First-principles data

InGa3P3As (R3m), (11-20) surface, 4.0 Å film; HSE; γ_surf 0.51 J m-2
(010) Zn3SSe2 surface (Cc), 17.6 Å film; r²SCAN; γ_surf 0.48 J m-2
(110) Fe2CoAl surface (F-43m), 8.0 Å film; r²SCAN; γ_surf 2.21 J m-2
(110) Mn5Fe2Ni3 surface (Cmmm), 9.3 Å film; SevenNet-0 (machine-learned potential); γ_surf 1.68 J m-2
(311) L12 MnPt3 surface, 4.7 Å film; DFT-LDA (remark: doubtful: it includes the strain energy of another functional's geometry); γ_surf 2.75 J m-2
(100) TaVO5 surface (P4/n), 13.6 Å film; WC (remark: doubtful: it includes the strain energy of another functional's geometry); γ_surf 0.70 J m-2
(10-10) MnCo surface (P-3m1), 8.5 Å film; GGA-PBEsol (remark: doubtful); γ_surf 3.12 J m-2
(10-11) Nb7Fe6 mu phase surface, 8.4 Å film; GGA-PBEsol; γ_surf 3.08 J m-2